Calculated properties

1. HfZrTiNi4As2P2 [Pm, no. 6]: HSE (remark: doubtful: it includes the strain energy of another functional's geometry) energy of mixing from HfZrTiNi4As4 and HfZrTiNi4P4 in the Pm structure -13.26 meV/atom
2. HfZrTiNi4As3P [Pm, no. 6]: GGA-PBEsol energy of mixing from HfZrTiNi4As4 and HfZrTiNi4P4 in the Pm structure 4.211 meV/atom